With RPA+ on r2SCAN's orbitals, we obtain for Au interstitial migration in zinc telluride (zinc-blende, 1- charge state) (remark: this method missed its lab check) a migration energy E_m for 3D transport of 0.48 eV.